Computed values

compound	symmetry	case	method	E(ε) − E(0) [meV/atom]	mean in-plane stress (negative in compression) [GPa]
cubic BaSnO3	Pm-3m	-2.4% biaxial strain in the (110) plane	DFT (PBEsol)	17.41	-8.337